Simulation summary

* Cu substituting for Mo at the (114)[1-10] symmetric tilt grain boundary in C11b MoSi2, substituting for Mo 2.1 Å from the boundary plane, one solute atom per 0.81 nm²: r2SCAN (remark: not checked against measurements) segregation energy relative to a substitutional site in bulk MoSi2 (negative = favorable segregation) -1.38 eV